Simulation summary

Sn2PbSi (space group No. 156) by PBEsol -> calculated electronic band gap 0.00 eV
Ta2ZrC2Si (space group No. 107) by PBEsol -> ΔEf -0.37 eV/atom
Zn4S2SeTe (space group No. 6) by LDA -> atomic volume 21.5 Å^3/atom
Ge3Se4O2 (space group No. 1), biaxial ε∥ = +1.2%, (010) plane by PET-OMAD-S (machine-learned potential) -> atomic volume 22.9 Å^3/atom
TiMoSi2C4 (space group No. 156), under 16 GPa by HSE06 -> lowest zone-center optical phonon frequency (negative if imaginary) 103.5 cm⁻¹
CsNaMoCl6 (space group No. 149), +2.4% biaxial strain in (0001), no Poisson relaxation by r2SCAN+rVV10 -> net magnetic moment μ 0.22 μB per atom
MgPbF6 (space group No. 148) by PBEsol -> atomic volume 11.6 Å^3/atom
Mg3Zn2O5 (space group No. 12) by PBEsol -> calculated direct band gap 2.850 eV